Simulation summary

| crystal | space group | method | result |
|---|---|---|---|
| tetragonal Ti3Mn2Ir | P4/mmm, no. 123 | DFT-r2SCAN | slope of ln(magnetic moment) vs. ln(volume) 8.73; K 171 GPa |
| rhombohedral Pd2AuSi4 | R-3m, no. 166 | DFT-r2SCAN | density ρ 7.57 g/cm3 |
| RbAu(IO3)4 | C2 | r²SCAN shifted to the HSE06 gap | refractive index in the long-wavelength limit 2.03; ion-clamped dielectric constant 4.10; refractive index n (λ = 589 nm) 2.09; birefringence in the long-wavelength limit 0.209; Δn at 589 nm 0.240; Abbe's number 20 |
| hexagonal Ba3LaAu2Ga6 | P6/mmm, no. 191 | DFT-r2SCAN | ε_1 at 633 nm -4.6; imaginary part of the dielectric function at 633 nm 11 |
| rhombohedral Cs3Sm3ZrS8 | R-3m, no. 166 | r²SCAN+rVV10 | V/N 31 A^3/atom |
| tetragonal Ca2Au3Zn4Ge | P-4m2, no. 115 | DFT-r2SCAN | V/N 20 A^3/atom |
| monoclinic La4SiTeSe2 | P2/m, no. 10 | r²SCAN+rVV10 | avg. Im ε_inter for λ from 800 to 2500 nm 5.9 |
| trigonal La2Ni4GaSi | P-3m1, no. 164 | DFT-r2SCAN | ⟨V_Bader⟩(La) 22.8 Å³; ⟨V_Bader⟩(Ni) 15.6 Å³; ⟨V_Bader⟩(Ga) 16.8 Å³; ⟨V_Bader⟩(Si) 18.2 Å³ |
| monoclinic Fe2RhBr8 | Cm, no. 8 | r²SCAN+U+rVV10 | EFG V_zz (Rh) 0.51 ×10²¹ V/m²; asymmetry parameter η of the Rh EFG tensor 0.62 |
| tetragonal IrCu8 | I4/mmm, no. 139 | DFT-r2SCAN | ε″ (interband, 0.5 eV) 41; ε″ (interband, 0.75 eV) 41; ε″ (interband, 1 eV) 43; ε″ (interband, 1.25 eV) 36; ε″ (interband, 1.5 eV) 33; ε″ (interband, 2 eV) 19 |
| LiAgRhF5 | C2/c | DFT-r2SCAN | E_f -2.0 eV atom⁻¹ |
| LaAuBi2 | P4/nmm | r²SCAN+rVV10 | E_f -0.7 eV atom⁻¹ |